First-principles data

Al-precovered Mo(110) (14.3 Al per nm²) with adsorbed MoI4, surface cell area 1.12 nm²; rev-vdW-DF2 (remark: this method missed its lab check on clean surfaces); adsorption energy (negative values indicate binding) -4.53 eV